{"compound": "grain-boundary diffusion of Zr along the (10-11)[1-210] symmetric tilt boundary of hcp Ru", "method": "DFT (PBEsol)", "remark": "the same calculation in r2SCAN missed its lab check", "segregation energy referenced to the solute's lowest-energy site in bulk Ru (negative values favor segregation) [eV]": -0.61}